Computed values

LiCd<sub>2</sub>MoF<sub>8</sub> [Cmmm, No. 65] by DFT-HSE06 => theoretical min. direct gap 3.00 eV